monoclinic arsenic tritelluride, C_i defect by DFT-HSE06 → closest carbon–arsenic distance, charge state +4 1.95 Å, closest carbon–arsenic distance, charge state +2 1.93 Å, closest carbon–arsenic distance, charge state +1 1.89 Å, closest carbon–arsenic distance, charge state 0 2.02 Å
In3AlAs4 (P-43m), C on Al's site, an ordered alloy by DFT-HSE06 → closest carbon–arsenic distance, charge state +1 2.09 Å, C dopant offset from the lattice site at q = +1 0.03 Å